Calculated properties

Calculations on InTlP2Se6 (P-1) with r2SCAN+rVV10 yield a field gradient Vzz (Tl) of -7.71 ×10²¹ V/m², a field gradient's asymmetry (Tl) of 0.68, a field gradient Vzz (In) of -2.24 ×10²¹ V/m², a field gradient's asymmetry (In) of 0.75, a quadrupole coupling size (In) of 41.8 MHz and a highest NQR line (In) of 6.64 MHz.